Simulation summary

According to r²SCAN + Boltzmann transport with a constant relaxation time, CdPd3O4 in Pm-3n (r2SCAN structure) (remark: this method missed its lab check on Hall coefficients for a constant mean free path; it has a gap, or nearly one, in some functional, so may be no metal; the mean Hall coefficient's sign depends on the scattering that is assumed) has a normal Hall coefficient at 295 K (low field, negative for n-type conduction) of 15.1 ×10⁻¹⁰ m³/C.
At the r²SCAN+rVV10 level, one O2 molecule on free-standing monolayer 1H-WSe2 with two Se vacancies, one in each face and as close as they can be (remark: r2SCAN+rVV10 missed its lab check on the few such cases measured; one such state, which may not be the lowest) shows an energy relative to the free gas (dissociated and chemisorbed) of -8.90 eV.
According to r²SCAN+rVV10, wurtzite ZnO(0001), hydroxylated (5.6 bridging OH nm⁻²), after HF uptake of 7.4 nm⁻² (cell area 1.08 nm²) (remark: a rebuilt layer, which a real surface needn't reach; the polar slab has an unscreened field) has an initial mean Bader charge of surface O later bonded to 1 added H of -1.25 e, a post-modification mean Bader charge of surface O bound to 1 added H of -1.27 e, an avg. O-Zn back bond length, surface before modification, intact bonds, surface O with 1 added H of 2.122 Å and a dbb(O–Zn), mean over intact back bonds, after modification, surface O bonded to 1 added H of 2.098 Å.
According to r²SCAN on r²SCAN+rVV10 geometries, one Cl2 molecule in phosphosilicate glass (P/Si molar ratio 0.125, simulated as Si32P4O74) (bottleneck geometry for a single cell: centre to nearest atom of the empty glass 2.17 Å, ring composition 8 Si, 1 P and 9 O, shortest guest–glass separation Cl···O 2.72 Å) (remark: not checked against measurements; the glass is a bond-switching model) has an activation energy for permeation, from the gas phase to the top of the easiest path through the glass of 1.63 eV and a percolation barrier for diffusion through the glass, measured from the deepest site of 1.62 eV.
At the PW6B95-D3(BJ)//ωB97X-D3(BJ) level, gas-phase silyl group transfer between WCl5 and SiHCl3 producing W(SiCl3)Cl4 and HCl (remark: not checked against measurements; strong spin-orbit coupling is left out) shows a ΔrH(298 K) of 68.9 kJ mol⁻¹.
According to ωB97M-V//r²SCAN+rVV10, the reaction In(hfac)2* + F* + Hhfac(g) → In(hfac)3* + HF(g) at a top In atom (originally bonded to 6 F) on InF3(01-12) slab (cell area 1.17 nm²) (remark: not checked against measurements; a state may be metastable; crowded by its periodic images) has a ΔE_rxn for the ligand-uptake step of 0.14 eV.
At the PBEsol on HSE06 geometries level, the H-O pair (H_i–O_i) in alpha-quartz SiO2 in P3221 (charge 0, spin 1/2, about C1 symmetry, nucleus: Si with 4 O at 1.60 to 1.64 Å, 2.68 Å from the atom with the most spin) shows a local spin population from Voronoi analysis of -0.001 electrons.
At the r²SCAN level, Mo diffusing by the vacancy mechanism in W2C in P-31m (W sublattice, paired with V_W, rich limits at the elemental references or the onset of spontaneous vacancy formation, other compounds not considered) (remark: this method missed its lab check; diffusion in real samples may be far faster) shows a W-rich activation energy for diffusion via equilibrium vacancies of 4.14 eV and a C-rich activation energy for diffusion via equilibrium vacancies of 4.10 eV.
According to optB88-vdW//rev-vdW-DF2, the reaction AlI4* → AlI3* + I* on Al/Sc-terminated Al3Sc(111) (remark: the same calculation in rev-vdW-DF2 missed its lab check; further bonds break past the saddle) has an activation energy (Ea) relative to the adsorbed reactant state of 0.25 eV.
According to HSE06, a substitutional As impurity at the Zr site in monoclinic ZrO2 (charge 0, spin 1/2, about C1 symmetry, nucleus: O with 3 Zr at 2.10 to 2.18 Å, 2.62 Å from the atom with the most spin) (remark: this charge is never the stable one) has a PAW-sphere p spin population of the atom of 0.065 electrons.
According to transition-state theory on HSE06-D3(BJ)//r²SCAN+rVV10, MoO2Cl2 adsorbed on a full inhibitor layer of acetylacetone (enol) (bound by Hacac + OH* → C5H7O2* + H2O; 3.6 per nm²), less one molecule per cell, on amorphous Al2O3 surface with an OH density of 7.2 nm⁻² (cell footprint 1.11 nm², gas pressure set to 10 Pa) (remark: not checked against measurements; it binds more strongly between the inhibitors; one patch of a glass that a learned potential made; rates may be too high at low temperature; the slab has a lower form; with estimated vibrations) has a log10(equilibrium coverage) of the molecularly adsorbed species at 400 °C, as a fraction of sites and with reactions neglected of -9.9.
According to rev-vdW-DF2//r²SCAN+rVV10, the removal of one surface atom as SiBr4(g) on clean p(2×2)-reconstructed Si(100) surface with asymmetric (buckled) dimers after uptake of 8.5 Br atoms/nm² (cell area 1.18 nm²) (remark: not checked against measurements; a rebuilt layer, which a real surface needn't reach; an upper bound) has a removal energy at the easiest site found, with any ligands taken from the surface of 2.10 eV.